orthorhombic CaBi2O5 [No. 63] by DFT-r2SCAN => C_abs/V of a small sphere in water (400–700 nm) 7.9 μm²/μm³, C_abs/V of a small sphere in water (700–1350 nm) 23 μm²/μm³